Simulation summary

Compound  Theory  Remark  Result
PbZrO3(011) covered by SiTe2(01-11)  r2SCAN+rVV10  this method failed a lab check: work of separation  work of separation 0.63 J/m²
MgCN2(01-12) covered by HfS2(0001)  r2SCAN+rVV10  -  work of separation 0.32 J/m²; shortest distance across 3.06 Å; interface dipole -0.18 eV
AlGaAs2(001) [zincblende (100)] covered by Cu3Sn(001)  r2SCAN+rVV10  this method failed a lab check: work of separation  work of separation 1.16 J/m²
Cmcm ZrSi2(021) on Pnma BaCu2Se2(101)  r2SCAN+rVV10  this method failed a lab check: work of separation  work of separation 1.29 J/m²
YSe(100) covered by NiSi2(110)  r2SCAN+rVV10  -  work of separation 1.70 J/m²; shortest distance across 2.68 Å; contact potential 1.90 eV
CuInO2(11-20) covered by MoSe2(0001)  r2SCAN+rVV10  -  work of separation 0.56 J/m²; shortest distance across 2.83 Å; interface dipole -0.04 eV
Pt3Ge(101) covered by Be(0001)  r2SCAN+rVV10  -  work of separation 3.47 J/m²; shortest distance across 2.16 Å; contact potential 0.03 eV
GaSb(110) covered by MoO3(100)  r2SCAN+rVV10  -  work of separation 0.62 J/m²; shortest distance across 1.84 Å; interface dipole 2.84 eV
CuGaO2(01-12) covered by ZnSnAs2(100)  r2SCAN+rVV10  -  work of separation 0.75 J/m²; shortest distance across 2.03 Å; interface dipole -0.28 eV
Pnma PbCl2(001) on P6322 BaAl2O4(0001)  r2SCAN+rVV10  -  work of separation 0.88 J/m²; shortest distance across 2.27 Å; interface dipole 0.10 eV
AlSb(110) covered by AgAlTe2(110)  r2SCAN+rVV10  -  work of separation 1.11 J/m²; shortest distance across 2.64 Å; interface dipole -0.06 eV
C2/m Nb6C5(11-1) on I4/mcm CoSn2(110)  r2SCAN+rVV10  -  work of separation 2.71 J/m²; shortest distance across 1.85 Å; contact potential -0.84 eV
SrAg5(0001) covered by Pd2B(101)  r2SCAN+rVV10  -  work of separation 2.52 J/m²; shortest distance across 2.53 Å; contact potential 1.45 eV
I41/amd Sn(100) on Fm-3m Al(111)  r2SCAN+rVV10  -  work of separation 1.24 J/m²; shortest distance across 2.85 Å; contact potential 0.09 eV
K(110) covered by YRh2(110)  r2SCAN+rVV10  -  work of separation 1.18 J/m²; shortest distance across 3.31 Å; contact potential 1.80 eV
CoAl(110)/OsB2(110) interface  r2SCAN+rVV10  -  work of separation 4.06 J/m²; work of adhesion (at most twice the metal's surface energy) 4.06 J/m²; contact angle 59 degrees; spacing 1.63 Å